Crystal  Symmetry  System  Theory  Formation enthalpy [eV per atom]
AuRhSe2  P63/mmc  -  N12  -0.24
HgPb3Te4  P1  ordered P1 structure with 46% unlike-atom pairs  PET-OMat-S (machine-learned potential)  -0.31